Computed values

With PBEsol on HSE06 geometries, we obtain for Sc on Ga's site next to a vacancy of N in wurtzite GaN (P63mc) (charge -1, spin 1, about Cs symmetry, nucleus: Ga with 4 N at 1.94 to 1.95 Å, 5.08 Å from the atom with the most spin) (remark: the ground state is unsure; the isotropic part lacks core polarization) an isotropic ⁶⁹Ga hyperfine coupling a of 45.5 MHz and an axial ⁶⁹Ga hyperfine coupling b (A∥ = a + 2b) of 2.46 MHz.